Computed values

4H-Ag (space group P63/mmc), (0001) surface, 7.0 Å film | DFT-PBEsol (remark: doubtful) | near-Fermi-level density of states (DOS, window half-width ≈ 0.2 eV) 0.308 states/eV per atom
PdCo (space group Pmmm), (110)-oriented surface, 8.5-Å-thick slab | DFT-r2SCAN | near-Fermi-level density of states (DOS, window half-width ≈ 0.2 eV) 0.731 states/eV per atom | spin polarization around the Fermi energy -69.08 % | highest spin magnetic moment among all atomic sites 2.163 Bohr magnetons
IrCoSi4 (space group R-3m), (11-20) surface, 3.9 Å film | DFT-PBEsol | near-Fermi-level density of states (DOS, window half-width ≈ 0.2 eV) 0.477 states/eV per atom
TiHf2C3 (space group P-3m1), (10-10)-oriented surface, 8.3-Å-thick slab | DFT-r2SCAN | near-Fermi-level density of states (DOS, window half-width ≈ 0.2 eV) 0.485 states/eV per atom